## Au2Al2Sn (space group P63/mmc, No. 194)
DFT-r2SCAN results
magnetic moment: 0.00 μB/atom

## Li5Ni9P7 (space group P-6)
DFT-r2SCAN results
magnetic moment: 0.00 μB/atom